Q: What does r2SCAN+SOC give for Sn2CdZnBa2 [C2/m, no. 12] (remark: doubtful: it includes the strain energy of another functional's geometry)?
A: The ΔHf is -0.65 eV per atom.

Q: What does HSE give for AlTi3CN [P-3m1, no. 164] (remark: doubtful: it includes the strain energy of another functional's geometry)?
A: The ΔHf is -1.19 eV per atom.

Q: What does r²SCAN give for SnZr2Mg [I4/mmm, no. 139]?
A: The ΔHf is -0.37 eV per atom.

Task: estimate the PET-OMat-S (machine-learned potential) result for Re2TiV9 [Cmmm, no. 65].
Answer: ΔHf -0.15 eV per atom